Computed values

1. SnCuCa2GeAs [P63mc, no. 186]: r2SCAN negative of the reaction energy for N2 uptake 1.55 eV per molecule, gravimetric N2 uptake in the first step 6.8 %